Computed values

PBE+D3(BJ) gives the alpha-PbO2-type GeO2 (100) surface (slab thickness = 4.3 Å) an ionization energy of 7.9 eV.

r2SCAN+rVV10 predicts that an atomically thin sheet of monoclinic BiSbTe3 (C2/m, monoclinic) (1 layer thick) has an electron affinity of 4.2 eV.